Computed values

According to r²SCAN on HSE06 geometries, a carbon substitutional on oxygen complexed with a scandium substitutional on hafnium (CO–ScHf) in hafnium zirconium oxide (HfZrO$_{4}$) (space group Pc) (polar orthorhombic phase, Hf and Zr in alternate (001) planes, charge +2, spin 1/2, on the O site with 1 Hf and 2 Zr at a mean 2.11 Å, about C1 symmetry, nucleus: O with 1 C at 1.36 Å, 1 Sc at 2.17 Å, 1 Hf at 2.21 Å and 1 Zr at 2.60 Å, 1.36 Å from the atom with the most spin) has an oxygen-17 quadrupole coupling constant (QCC) of -7.36 MHz and a spin density integrated over the atom's Voronoi cell of 0.106 electrons.
At the r²SCAN on HSE06 geometries level, an aluminum substitutional on silicon complexed with a vacancy on the oxygen sublattice (AlSi–VO) in HfSiO$_{4}$ (space group I4$_{1}$/amd) (charge 0, spin 1/2, about Cs symmetry, nucleus: O with 1 Al at 1.72 Å and 2 Hf at 2.11 to 2.13 Å, 1.72 Å from the atom with the most spin) (remark: the sign means little, as η is near 1) shows an oxygen-17 quadrupole coupling constant (QCC) of -2.43 MHz.
At the r²SCAN on HSE06 geometries level, Co on Ti's site in anatase TiO2 (space group I41/amd) (charge +2, spin 3/2, about C1 symmetry, nucleus: O with 1 Co at 1.83 Å and 2 Ti at 2.16 to 2.32 Å, 1.83 Å from the atom with the most spin) (remark: a lower, rearranged state exists) shows an oxygen-17 quadrupole coupling constant (QCC) of -9.76 MHz and a spin density integrated over the atom's Voronoi cell of 0.736 electrons.
According to r²SCAN on HSE06 geometries, a hafnium substitutional on aluminum complexed with a silicon substitutional on aluminum (HfAl–SiAl) in alpha-Al$_{2}$O$_{3}$ (charge -1, spin 1/2, about C3 symmetry, nucleus: O with 4 Al at 1.86 to 1.98 Å, 3.0 Å from the atom with the most spin, mean of 3 alike) (remark: this charge is never the stable one) has an oxygen-17 quadrupole coupling constant (QCC) of 2.26 MHz and a spin density integrated over the atom's Voronoi cell of 0.042 electrons.
According to r²SCAN on HSE06 geometries, Re on Ti's site in tetragonal SrTiO3 (space group I4/mcm) (charge +1, spin 1, about C1 symmetry, nucleus: O with 1 Ti at 1.91 Å, 1 Re at 2.00 Å and 2 Sr at 2.75 to 2.77 Å, 2.0 Å from the atom with the most spin) (remark: some of the distortion may be the host's own) has an oxygen-17 quadrupole coupling constant (QCC) of -2.78 MHz and a spin density integrated over the atom's Voronoi cell of 0.077 electrons.
According to r²SCAN on HSE06 geometries, a fluorine substitutional on oxygen complexed with an yttrium substitutional on hafnium (FO–YHf) in ferroelectric orthorhombic HfO$_{2}$ (charge +1, spin 1/2, on the O site with 3 Hf at a mean 2.10 Å, about C1 symmetry, nucleus: O with 2 Hf at 2.12 to 2.17 Å, 1 Y at 2.36 Å and 1 O at 2.39 Å, with the most spin) (remark: the electron may be partly the host's own) has an oxygen-17 quadrupole coupling constant (QCC) of -9.48 MHz and a spin density integrated over the atom's Voronoi cell of 0.579 electrons.
According to PBEsol on HSE06 geometries, Cd on Ga's site in β-Ga2O3 (space group C2/m) (charge +1, spin 1, on the Ga site with 6 O at a mean 2.00 Å, about Cs symmetry, nucleus: O with 3 Ga at 1.89 to 2.13 Å and 1 Cd at 2.13 Å, 2.99 Å from the atom with the most spin) (remark: the sign means little, as η is near 1) has an oxygen-17 quadrupole coupling constant (QCC) of 2.89 MHz.
According to r²SCAN on HSE06 geometries, an iron substitutional on zirconium (FeZr) in monoclinic ZrO$_{2}$ (space group P2$_{1}$/c) (charge -2, spin 2, about C1 symmetry, nucleus: O with 3 Zr at 2.09 to 2.21 Å and 1 Fe at 2.29 Å, 2.29 Å from the atom with the most spin) has an oxygen-17 quadrupole coupling constant (QCC) of 0.51 MHz and a spin density integrated over the atom's Voronoi cell of 0.032 electrons.
At the r²SCAN on HSE06 geometries level, a carbon substitutional on silicon complexed with a hafnium substitutional on silicon (CSi–HfSi) in α-quartz SiO$_{2}$ (space group P3$_{2}$21) (charge +1, spin 1/2, about C1 symmetry, nucleus: O with 1 C at 1.30 Å and 1 Si at 1.69 Å, 2.74 Å from the atom with the most spin) shows an oxygen-17 quadrupole coupling constant (QCC) of -8.81 MHz and a spin density integrated over the atom's Voronoi cell of 0.014 electrons.